Computed values

1. barium calcium aluminum phosphide Ba2CaAl2P4 (space group C2/m, no. 12): r2SCAN+rVV10 splitting of the top two valence bands 0.13 eV
2. lanthanum aluminum telluride LaAlTe2 (space group Pm, no. 6): r2SCAN+rVV10 splitting of the top two valence bands 1.95 eV
3. ZnSnSbAs (space group R3m, no. 160): r2SCAN+rVV10 splitting of the top two valence bands 0.00 eV
4. K2Cd2OSe2 (space group C2/m, no. 12): r2SCAN+rVV10 splitting of the top two valence bands 0.01 eV
5. CsGa3S5 (space group P21/c): r2SCAN+rVV10 splitting of the top two valence bands 0.00 eV
6. Pb(SeH)Br (space group C2/m, no. 12): r2SCAN+rVV10 splitting of the top two valence bands 0.54 eV
7. Ba2CeO4 (space group I4/mmm): r²SCAN splitting of the top two valence bands 0.00 eV
8. KCdBO3 (space group P63/mmc, no. 194): r²SCAN splitting of the top two valence bands 0.00 eV
9. NH4BH4 (space group Pma2): r2SCAN+rVV10 splitting of the top two valence bands 0.00 eV
10. NH4BPO4F (space group P213, no. 198): r²SCAN splitting of the top two valence bands 0.00 eV
11. strontium palladium titanium oxide Sr4PdTi3O12 (space group P-1, no. 2): r²SCAN splitting of the top two valence bands 0.01 eV
12. strontium zirconium fluoride Sr5Zr3F22 (space group P21212, no. 18): r²SCAN splitting of the top two valence bands 0.00 eV
13. Ca4LuO(BO3)3 (lutetium calcium oxyborate) (space group Cm, no. 8): r²SCAN splitting of the top two valence bands 0.09 eV
14. C11H11ClN2O (space group P21, no. 4): r2SCAN+rVV10 splitting of the top two valence bands 0.01 eV
15. barium tin fluoride BaSn2F6 (space group C2/c, no. 15): r²SCAN splitting of the top two valence bands 0.37 eV
16. strontium tin sulfide Sr2SnS4 (space group P21/m, no. 11): r2SCAN+rVV10 splitting of the top two valence bands 0.17 eV
17. barium lanthanum vanadium oxide Ba2LaVO6 (space group Fm-3m, no. 225): r²SCAN splitting of the top two valence bands 0.00 eV
18. radium scandium tantalum oxide Ra2ScTaO6 (space group Fm-3m, no. 225): r²SCAN splitting of the top two valence bands 0.00 eV
19. CsSb4O6I (space group P6/mmm, no. 191): r2SCAN+rVV10 splitting of the top two valence bands 0.56 eV
20. YSeF (yttrium fluoroselenide) (space group P63/mmc, no. 194): r²SCAN splitting of the top two valence bands 0.00 eV
21. ordered Ba0.75Sr0.25Br2 (space group I4/mmm, no. 139): r2SCAN+rVV10 splitting of the top two valence bands 0.00 eV
22. francium sodium lead fluoride FrNaPbF6 (space group P312, no. 149): r²SCAN splitting of the top two valence bands 0.01 eV
23. C16H13ClINO (space group P-1, no. 2): r2SCAN+rVV10 splitting of the top two valence bands 0.02 eV
24. Ag2Se (silver(I) selenide) (space group Cmcm, no. 63): r²SCAN splitting of the top two valence bands 0.26 eV
25. cesium rubidium aluminum fluoride Cs2RbAl3F12 (space group R-3m, no. 166): r²SCAN splitting of the top two valence bands 0.00 eV
26. strontium beryllium oxide Sr3Be2O5 (space group P21/c, no. 14): r²SCAN splitting of the top two valence bands 0.02 eV
27. lanthanum cobalt sulfide LaCoS3 (space group Pnma, no. 62): r²SCAN splitting of the top two valence bands 0.14 eV
28. yttrium silver scandium selenide YAg2ScSe4 (space group P2/m, no. 10): r²SCAN splitting of the top two valence bands 0.03 eV
29. strontium magnesium tungsten nitride SrMg2WN4 (space group Pmn21, no. 31): r²SCAN splitting of the top two valence bands 0.00 eV
30. Sr2AuO2F (space group R-3m, no. 166): r²SCAN splitting of the top two valence bands 0.02 eV
31. YBiOSe2 (space group P4/nmm, no. 129): r2SCAN+rVV10 splitting of the top two valence bands 0.00 eV
32. Cs5SbS4F2 (space group Amm2, no. 38): r2SCAN+rVV10 splitting of the top two valence bands 0.03 eV